Cl3GeRb (P2_1/m, no. 11), window: 120 400 by r2SCAN -> Raman shift of the strongest line from 120 to 400 cm⁻¹ 252 cm⁻¹, Raman scattering efficiency of the strongest peak in the 120–400 cm⁻¹ range 329.3 10⁻⁹ per cm and steradian, total Raman scattering efficiency in the 120–400 cm⁻¹ range (excluding LO modes) 706.7 10⁻⁹ per cm and steradian, area of the most intense Raman band in the 120–400 cm⁻¹ range as a percentage of the full-spectrum area 43 %, highest Γ-point phonon frequency without LO–TO splitting 324 cm⁻¹